According to r2SCAN+rVV10, zinc blende AlN doped with 25% Sc on the cation sites (0 GPa, Al36Sc12N48 quasirandom supercell, single configuration) has an effective coordination number of Al of 4.0, a mean bond length of Al of 1.907 Å, an effective coordination number of Sc of 4.0, a mean bond length of Sc of 2.065 Å, an effective coordination number of N of 3.9 and a mean bond length of N of 1.933 Å.
According to r2SCAN+rVV10, rock salt Al0.75Sc0.25N with P on 8.33% of the anion sites (0 GPa, Al36Sc12P4N44 quasirandom supercell, single configuration) has an effective coordination number of Al of 5.0, a mean bond length of Al of 2.031 Å, an effective coordination number of Sc of 5.5, a mean bond length of Sc of 2.195 Å, an effective coordination number of N of 5.2 and a mean bond length of N of 2.057 Å.
According to r2SCAN+rVV10, AlN in the NaCl (B1) structure containing 16.7% calcium and 16.7% hafnium on the metal sites (0 GPa, Al32Ca8Hf8N48 quasirandom supercell, single configuration) has an effective coordination number of Al of 5.0, a mean bond length of Al of 2.032 Å, an effective coordination number of Hf of 5.7, a mean bond length of Hf of 2.174 Å, an effective coordination number of Ca of 5.7 and a mean bond length of Ca of 2.312 Å.
According to r2SCAN+rVV10, Hf-substituted wurtzite Al0.75Sc0.25N (cation-site fraction 18.8%) with compensating cation vacancies (cation-site fraction 6.25%) (0 GPa, Al24Sc12Hf9N48 quasirandom supercell, single configuration) has an effective coordination number of Al of 3.9, a mean bond length of Al of 1.920 Å, an effective coordination number of Hf of 4.6, a mean bond length of Hf of 2.094 Å, an effective coordination number of Sc of 4.4 and a mean bond length of Sc of 2.114 Å.